DFT results

According to HSE, the Sn2Ag3Au4(100) surface [C2/m, #12] (t_film = 4.4 Å) (remark: doubtful) has a density of electronic states g(E) within roughly 0.2 eV on either side of the Fermi level of 0.453 states/eV per atom.
According to HISS, the Zr2Sc3N4(10-11) surface [R-3m, #166] (t_film = 5.5 Å) has a density of electronic states g(E) within roughly 0.2 eV on either side of the Fermi level of 0.224 states/eV per atom.
According to GGA-PBEsol, the PdPt4Fe(110) surface [P4/mmm, #123] (t_film = 5.8 Å) has a density of electronic states g(E) within roughly 0.2 eV on either side of the Fermi level of 1.375 states/eV per atom, a spin polarization P close to the Fermi level of -6.48 % and a largest atomic spin magnetic moment of 3.213 μ_B.
At the r2SCAN+rVV10 level, the AlNiScN(100) surface [P4/nmm, #129] (t_film = 8.3 Å) shows a density of electronic states g(E) within roughly 0.2 eV on either side of the Fermi level of 0.504 states/eV per atom.
At the PBEsol+SOC level, the SnVTi2(110) surface [P4/mmm, #123] (t_film = 4.7 Å) shows a density of electronic states g(E) within roughly 0.2 eV on either side of the Fermi level of 1.159 states/eV per atom, a largest atomic spin magnetic moment of 1.325 μ_B and a max. abs. orbital moment on a single atom of 0.013 μ_B.
According to rev-vdW-DF2, a 2D sheet of V3TaTe8 [R-3m, #166] (1L nanosheet) has a density of electronic states g(E) within roughly 0.2 eV on either side of the Fermi level of 0.564 states/eV per atom, a spin polarization P close to the Fermi level of 8.39 % and a largest atomic spin magnetic moment of 1.113 μ_B.
At the GGA-PBEsol level, WVNbTa [F-43m, #216] shows a density of electronic states g(E) within roughly 0.2 eV on either side of the Fermi level of 1.220 states/eV per atom and an avg. Fermi velocity vF of 5.208 10⁵ m/s.
According to r2SCAN+SOC, the Pt(311) surface (t_film = 5.9 Å) has a density of electronic states g(E) within roughly 0.2 eV on either side of the Fermi level of 1.088 states/eV per atom.
At the HISS level, the Ru3V(0001) surface [P6_3/mmc, #194] (t_film = 8.4 Å) shows a density of electronic states g(E) within roughly 0.2 eV on either side of the Fermi level of 0.660 states/eV per atom.
At the HSE level, the CuNiZrSi2(100) surface [I-4m2, #119] (t_film = 3.7 Å) shows a density of electronic states g(E) within roughly 0.2 eV on either side of the Fermi level of 0.282 states/eV per atom.
According to DFT-LDA, the (10-11) surface of Ag4In [R-3m] (7.7 Å film) has a density of electronic states g(E) within roughly 0.2 eV on either side of the Fermi level of 0.346 states/eV per atom.
According to GGA-PBEsol, the In4AgMg5(110) surface [P4/mmm, #123] (t_film = 4.6 Å) has a density of electronic states g(E) within roughly 0.2 eV on either side of the Fermi level of 0.493 states/eV per atom.